SrPd5 [P6/mmm]
functional: r2SCAN meta-GGA
spectral width of the hyperbolic region: 0.00 eV
CIELAB chroma: 3
CIELAB L*: 82
a*: 2
CIE 1976 colour parameter b*: 3
minimum ħω_p over polarizations: 4.27 eV

AgFeSe2 [Pmc21]
functional: r²SCAN+rVV10
m*_DOS,e: 6.24 m_0
effective electron mass mn* in the direction of lowest mass: 1.41 m_0
electron effective mass in the heaviest direction: 15.84 m_0
CB to CB+1 separation ΔE at the CBM k-point: 0.00 eV
DOS effective mass md* for holes: 0.98 m_0
minimum eigenvalue of the hole effective-mass tensor: 0.59 m_0

Sr2PH [Fm-3m]
functional: r²SCAN+rVV10
formation enthalpy: -0.94 eV atom⁻¹

Th2ZnSi2 [Immm]
functional: r2SCAN meta-GGA
mean atomic volume: 22.2 A^3/atom

BaBi2MgO6 [R3]
functional: a calculation of effective masses (r²SCAN on HSE06's structure, without spin-orbit coupling)
direction-averaged hole mass: 3.45 m_0
m*_DOS,e: 1.02 m_0
effective electron mass mn* in the direction of lowest mass: 0.98 m_0
electron effective mass in the heaviest direction: 1.12 m_0
CB to CB+1 separation ΔE at the CBM k-point: 3.68 eV
DOS effective mass md* for holes: 10.13 m_0

zircon-type ScAsO4 [I41/amd]
functional: r2SCAN meta-GGA
electronic part of the relative permittivity (εel): 3.84
min. optical phonon freq.: 96 cm-1
highest zone-centre vibrational frequency including the LO shift: 951 cm-1
spectral width with ε′ < 0 between 770 and 1250 cm⁻¹: 55 cm-1

HgTe2O5 [Pbcn]
functional: r²SCAN with independent particles and HSE06's gap, where absorption reaches 1 per μm
remark: 0.48 eV above the gap
photon energy at which the absorption coefficient reaches 1 μm⁻¹: 3.61 eV

CaZrPt [F-43m], wavelength: 633, thickness: 10
functional: PBEsol, from the optical spectrum
free-carrier plasma frequency ωp: 4.10 eV

YIn2 [Cmmm]
functional: DFT (PBEsol)
electrical resistivity of a square nanowire 8 nm wide at 300 K: 33.7 uOhm cm

K2HgTe2 [C2/m]
functional: r²SCAN+rVV10
mass per unit volume: 4.33 g/cm^3
E_coh per atom: 2.36 eV atom⁻¹

(SCl2)(Br2) [P2/c]
functional: r²SCAN+rVV10
total magnetic moment per atom: 0.00 μB/atom

Co3MnO4 [Cmmm]
functional: r²SCAN+U
formation enthalpy: -1.41 eV atom⁻¹

NaMg4AlP4 [C2/m], gap: HSE06, wavelength: 450, thickness: 500
functional: r²SCAN with independent particles and HSE06's gap, at long wavelengths
n(0) (IPA): 2.77
Δn(ω→0) in the IPA: 0.035

Ca3BeTiN4 [Pnna], gap: HSE06, wavelength: 589, thickness: 500
functional: PBEsol with independent particles and HSE06's gap, where absorption reaches 1 per μm
photon energy at which the absorption coefficient reaches 1 μm⁻¹: 3.72 eV

Sc6ReTe2 [P-62m]
functional: r2SCAN meta-GGA
mean atomic volume: 22.5 A^3/atom

KGe5P7 [Pmc21]
functional: r²SCAN+rVV10
mass per unit volume: 3.03 g/cm^3
energy above the convex hull of competing phases: 10 meV/atom
E_coh per atom: 3.68 eV atom⁻¹

TaTcSb [F-43m]
functional: r2SCAN meta-GGA
mean atomic volume: 20.0 A^3/atom

Sr3PbO4 [Fmm2]
functional: r²SCAN, averaged at 300 K
direction-averaged hole mass: 0.47 m_0

Cs2MnSnCl6 [P4/mbm]
functional: r²SCAN+rVV10
total magnetic moment per atom: 0.00 μB/atom

Ag2InGaS4 [I-4]
functional: Boltzmann equation in r²SCAN
Tr(κL)/3 at 300 K from DFT (r2SCAN) and the Boltzmann transport equation: 0.78 W/m-K
κL anisotropy (max/min) at 300 K from the r²SCAN phonon BTE: 1.08
smallest eigenvalue of the κL tensor at 300 K (r2SCAN-BTE): 0.74 W/m-K

BaMgSnBi [I4/mmm]
functional: r²SCAN+rVV10
solar absorptance of a flat surface: 56 %
plasmonic figure of merit −ε′/ε″ at 555 nm: 0.00
R(555 nm): 31 %
visible light transmittance of a film 10 nm thick: 48 %
reflectance contrast between polarisations at 555 nm: 12 points
ratio of the two largest principal plasma energies (smaller/larger): 1

LiSnBr3 [R3c]
functional: r2SCAN meta-GGA
electronic part of the relative permittivity at the r²SCAN level: 4.36

Cs2LiAgBr4 [P-4m2]
functional: r2SCAN meta-GGA
mass per unit volume: 4.30 g/cm^3
energy above the convex hull of competing phases: 29 meV/atom
E_coh per atom: 2.95 eV atom⁻¹

Cs3CoCl6 [Fm-3m]
functional: HSE06 hybrid DFT
computed minimum direct band gap: 3.71 eV

Tl2MnVCl6 [Fm-3m]
functional: r²SCAN+rVV10
mean atomic volume: 24.1 A^3/atom

La2LuTh [P-3m1]
functional: phonons alone in PBEsol, at 300 K
electronic mean free path ℓ at T = 300 K: 2.1 nm

BaTiO3 [P4bm]
functional: r2SCAN meta-GGA
energy above the convex hull of competing phases: -39 meV/atom

cotunnite-type PbF2
functional: HSE06 hybrid DFT
computed minimum direct band gap: 5.83 eV
observed: PbF2 (cubic, Fm-3m): band gap 5.0 eV

SrGaGe [P-6m2]
functional: r2SCAN meta-GGA
solar absorptance of a flat surface: 54 %
plasmonic figure of merit −ε′/ε″ at 532 nm: 0.00
R(532 nm): 41 %
visible light transmittance of a film 10 nm thick: 35 %
reflectance contrast between polarisations at 532 nm: 20 points

YIr4Cd [F-43m]
functional: DFT (PBE)
mean atomic volume: 17.7 A^3/atom

Li2Be3Si [P63/mmc]
functional: DFT (PBEsol)
intrinsic resistivity at 300 K: 14.3 uOhm cm

RbBCl4 [I41/a]
functional: DFT-LDA
inverse absorption coefficient α⁻¹ at 30.4 nm from time-dependent density functional theory: 105.2 nm
inverse absorption coefficient α⁻¹ at 58.4 nm from time-dependent density functional theory: 9.9 nm
TDDFT reflectance at 30.4 nm: 0.43 %
TDDFT reflectance at 58.4 nm: 9.5 %
ratio of the absorption depth at 30.4 nm to that at 58.4 nm: 10.6